Calculated properties

formula, space group, functional, result
tetragonal Ni4Co15V, P4/mmm, r²SCAN, ρλ along the worst axis 15.9 ×10⁻¹⁶ Ω m²; current spin polarisation P 26 %
tetragonal Pt3CoLa2Si4, P-4m2, r²SCAN, largest sphere-integrated spin magnetic moment 1.44 Bohr magnetons
monoclinic ZrCsSe2F, P2_1/m, r²SCAN+rVV10 shifted to the HSE06 gap, "calculated absorption onset relative to the band gap 0.21 eV; absorption threshold for vertical transitions at α = 10 μm⁻¹ 2.33 eV; direct absorption coefficient at 589 nm 0.16 per μm; ideal solar cell efficiency η (thickness L = 0.5 μm, direct absorption) 16.4 %"
tetragonal NiAgFr2F6, I4/mmm, r²SCAN+U, Ag magnetic moment -0.48 Bohr magnetons; Ni magnetic moment 1.63 Bohr magnetons
orthorhombic UCdSr2S5, Cmc2_1, r²SCAN+rVV10, normalized first moment of the occupied S 3p projected density of states about the VBM -3.06 eV
monoclinic WIn2TlF8, C2/m, HSE, calculated energy band gap 0.89 eV
monoclinic Sn2ZnSr, P2_1/m, r²SCAN, orbital-resolved DOS at EF for Sr 4d (eV⁻¹ per Sr atom) 0.19; orbital-resolved DOS at EF for Zn 3d (eV⁻¹ per Zn atom) 0.007; orbital-resolved DOS at EF for Sn 5s (eV⁻¹ per Sn atom) 0.034; orbital-resolved DOS at EF for Sn 5p (eV⁻¹ per Sn atom) 0.28
monoclinic Ag2PO4, P2_1/m, r²SCAN, E_form -1.23 eV atom⁻¹
orthorhombic Cd4Sr2Ba, Immm, r²SCAN, Re(ε) at 633 nm -9.1; dielectric loss factor ε″ at 633 nm wavelength 7.9
monoclinic RhNb2Si2, C2/m, r²SCAN, average Bader charge of Nb 1.06 e; average Bader charge of Rh -1.40 e; average Bader charge of Si -0.36 e
tetragonal Hg2Sr3, P4/mbm, r²SCAN, average QTAIM atomic volume of Sr 27.1 Å^3; average QTAIM atomic volume of Hg 50.3 Å^3
tetragonal AuScP2, P4/nmm, r²SCAN, first-neighbor distance r(Au–Au) 2.64 angstrom; first-neighbor distance r(P–P) 2.64 angstrom; shortest Au–P bond length 2.73 angstrom; shortest Sc–P bond length 2.76 angstrom